DFT results

With r²SCAN, we obtain for Lu3Nb2C5 (lutetium niobium carbide) (space group R-3m, #166) a mass density of 9.96 g/cm^3, a decomposition energy (negative if stable) of 61 meV atom⁻¹, an atomization energy per atom of 6.97 eV per atom and a N(EF) of 0.27 per eV per atom.

Calculations on Na5H(OH)4 (space group C2, #5) with r²SCAN yield a mass density of 2.11 g/cm^3, a decomposition energy (negative if stable) of 10 meV atom⁻¹ and an atomization energy per atom of 3.30 eV per atom.

Calculations on sodium aluminum hexafluoride (space group R-3, #148) with r2SCAN+rVV10 yield a mass density of 2.84 g/cm^3, a decomposition energy (negative if stable) of 12 meV atom⁻¹ and an atomization energy per atom of 4.67 eV per atom. In experiments on Na3AlF6 (cryolite, P21/c), the density is 2.965 g/cm³ (X-ray).

Calculations on K4Ba2Sb2O (space group I4/mmm) with r²SCAN yield a mass density of 3.83 g/cm^3, a decomposition energy (negative if stable) of 5 meV atom⁻¹ and an atomization energy per atom of 2.91 eV per atom.

Calculations on intermetallic CeNiAl (space group P-62m, #189) with r²SCAN yield a mass density of 6.84 g/cm^3, a decomposition energy (negative if stable) of -33 meV atom⁻¹, an atomization energy per atom of 4.62 eV per atom and a N(EF) of 0.64 per eV per atom.

With r²SCAN, we obtain for Ni2SbTe2 (space group P6_3/mmc, #194) a mass density of 7.56 g/cm^3, a decomposition energy (negative if stable) of -36 meV atom⁻¹, an atomization energy per atom of 3.55 eV per atom and a N(EF) of 0.44 per eV per atom.

Calculations on La3MgSb2 (space group P-4m2) with r²SCAN yield a mass density of 5.93 g/cm^3, an atomization energy per atom of 4.06 eV per atom and a N(EF) of 0.652 per eV per atom.

Calculations on intermetallic ThAl2 (space group P6/mmm, #191) with r2SCAN+rVV10 yield a mass density of 6.80 g/cm^3, a decomposition energy (negative if stable) of -56 meV atom⁻¹, an atomization energy per atom of 5.10 eV per atom and a N(EF) of 0.16 per eV per atom. Experiment gives it a density of 6.84 g/cm³ (AlB2 type, powder, experimental density).

With rev-vdW-DF2, we obtain for ScAsSe (space group P4/nmm) a mass density of 5.66 g/cm^3, a decomposition energy (negative if stable) of 3 meV atom⁻¹ and a N(EF) of 0.21 per eV per atom.

Calculations on AuInS2 (gold indium sulfide) (space group R-3m, #166) with r2SCAN+rVV10 yield a mass density of 6.67 g/cm^3 and an atomization energy per atom of 3.66 eV per atom.

With r²SCAN, we obtain for Ac2ZnO4 (actinium zinc oxide) (space group Cmce, #64) a mass density of 9.24 g/cm^3, a decomposition energy (negative if stable) of 20 meV atom⁻¹ and an atomization energy per atom of 5.86 eV per atom.

With r2SCAN+rVV10, we obtain for cubic perovskite CsYbF3 a mass density of 6.35 g/cm^3, a decomposition energy (negative if stable) of -9 meV atom⁻¹, an atomization energy per atom of 4.78 eV per atom and a N(EF) of 0.29 per eV per atom.